Simulation summary

We ran rev-vdW-DF2 on SiF2 adsorbed on the Ir (111) facet and found that its nearest surface Ir distance from adsorbate Si is 2.35 Å and its adsorbate F–Si bond length is 1.61 Å. When atomic Si adsorbed on Al/Ir-terminated IrAl(110) is calculated with rev-vdW-DF2, the nearest surface Ir distance from adsorbate Si is 2.33 Å and the nearest surface Al distance from adsorbate Si is 2.83 Å. We ran rev-vdW-DF2 on surface-bound SiH on IrSi (011) in the b < a < c axis setting, Si-terminated and found that its nearest surface Ir distance from adsorbate Si is 2.45 Å, its nearest-neighbor distance from adsorbate Si to surface Si is 2.54 Å and its adsorbate Si–H bond length is 1.50 Å.